{"formula": "strontium calcium niobium oxide (Sr5CaNb36O96)", "sg": "C2", "xc": "r²SCAN", "net magnetic moment [μB/atom]": 0.0}